Computed values

| crystal | system | theory | remark | result |
|---|---|---|---|---|
| splitting of MoO₂(C₂H₄)F* into co-products MoO₂F* and C₂H₄* on the (110) face of molybdenum | - | RPBE//rev-vdW-DF2 | this method puts whole depositions too far uphill | energy change of the surface reaction, each species adsorbed on its own -0.32 eV |
| amorphous phosphosilicate with a 1:8 phosphorus-to-silicon atom ratio (represented by Si₃₂P₄O₇₄) | reaction P-O + HCl → P-Cl + H-O of one molecule with one P-O bond, on average for 3 bonds taken as representative | rev-vdW-DF2 on r²SCAN+rVV10 geometries | the same calculation in r2SCAN+rVV10 missed its lab check on reaction energies; the glass is a bond-switching model | reaction energy relative to the gas-phase molecule and the pristine glass (negative = exothermic) 0.71 eV |
| acac* + NH₃* → Hacac* + NH₂* on Ru(10-15) | Hacac: acetylacetone (enol), acac: acetylacetonate | rev-vdW-DF2 | not checked against measurements | energy change of the surface reaction, each species adsorbed on its own 0.04 eV |
| the reaction HCOOH* + F* → HCOO* + HF* on Rh(111) | - | RPBE//rev-vdW-DF2 | not checked against measurements | energy change of the surface reaction, each species adsorbed on its own -0.55 eV |
| a-HfO₂ slab with 6.7 surface OH per nm² | reaction [C4H9S]* + Hf(OtBu)4 → OtBu* + [C4H9S]Hf(OtBu)3 (Hf(OtBu)4 = tetrakis(tert-butoxo)hafnium) at a full inhibitor layer of butanethiol (bound by BuSH + OH* → C4H9S* + H2O; 3.3 per nm²), less one molecule per cell,, lateral cell area: 1.19 nm² | r²SCAN+rVV10 | not checked against measurements; in the adsorbed product the ligand only bridges to the surface; one patch of a glass that a learned potential made | ΔE_rxn (separated reactants → adsorbed products) -0.06 eV |
| Si(001)-(2×1)-H surface | reaction SiH3(g) + H* → SiH4(g) (abstraction by a radical) at a surface Ge atom next to Si, 2.36 nm² slab cell | r²SCAN+rVV10 | not checked against measurements | E_rxn (separated products vs. separated reactants) -0.78 eV; reaction energy to the adsorbed product state, referenced to the separated reactants, before desorption -0.99 eV; desorption energy of the gas-phase product 0.22 eV |
| the reaction SiBr* → Br* + Si* on Si/Ti-terminated C54-TiSi2(131) (axes a < b < c) | - | RPBE//rev-vdW-DF2 | not checked against measurements | energy change of the surface reaction, each species adsorbed on its own -1.48 eV |
| a-SiO₂ slab with 4.1 surface OH per nm² | reaction [C4H7O2]* + Hf(NMe2)4 → NMe2* + [C4H7O2]Hf(NMe2)3 (Hf(NMe2)4 = tetrakis(dimethylamido)hafnium) at a full inhibitor layer of butanoic acid (bound by nPrCOOH + OH* → C4H7O2* + H2O; 3.4 per nm²), less one molecule per cell,, lateral cell area: 1.45 nm² | optB88-vdW//r²SCAN+rVV10 | not checked against measurements; one patch of a glass that a learned potential made; the by-product is still bonded; the slab has a lower form | energy of the intermediate complex still containing the by-product with respect to the isolated reactants -0.58 eV |
| H-transfer step from adsorbed CH₃C(O)O to the Ir(211) surface, CH₃C(O)O* → CH₂C(O)O* + H* | - | RPBE//rev-vdW-DF2 | not checked against measurements | energy change of the surface reaction, each species adsorbed on its own 0.85 eV |
| H-transfer step from adsorbed HCOOH to the Cu(111) surface, HCOOH* → COOH* + H* | - | optB88-vdW//rev-vdW-DF2 | not checked against measurements | energy change of the surface reaction, each species adsorbed on its own 0.45 eV |
| transfer of one H atom from adsorbed cyclo[CH(SiH₃)CHCHCHCH] to the surface, giving cyclo[CH(SiH₂)CHCHCHCH]*, on the silicon-terminated (111) facet of NiSi₂ | - | RPBE//rev-vdW-DF2 | not checked against measurements | energy change of the surface reaction, each species adsorbed on its own -0.34 eV |
| splitting of chemisorbed SiFI₃ into adsorbed SiI₃ and a fluorine adatom on Si-terminated TaSi₂(10-12) | - | r²SCAN+rVV10//rev-vdW-DF2 | not checked against measurements | energy change of the surface reaction, each species adsorbed on its own -0.82 eV |